DFT results

r²SCAN ΔSCF on r²SCAN+rVV10 geometries gives a C atom (bonded to 3 H and In; one of 2 alike) of intact adsorbed InMe3 on pristine surface of amorphous Al$_2$O$_3$ (areal coverage of 0.90 per square nanometer) (remark: not checked against measurements; one small patch, and a learned potential made the glass; partly dissociated, with a bond stretched by over 18%; at best metastable, as a reacted form is lower) an E$_B$(C 1s) − E$_B$(C 1s, C bonded to 3 H and In in gas-phase InMe3) of 0.22 eV, an initial-state component of the C 1s core-level shift (CLS) with respect to C bonded to 3 H and In in the free InMe3 molecule of 1.02 eV and a final-state contribution to the C 1s core-level shift vs. C bonded to 3 H and In in gas-phase InMe3 of -0.80 eV.
r2SCAN predicts that an added Rh atom in hexagonal niobium diboride (space group P6/mmm) (kick-out configuration on an B site) has a local magnetic moment on Rh of 0 μ_B, an Ω$_{rel}$ of 23.0 Å³ and a d$_{min}$(Rh-B) of 1.99 Å.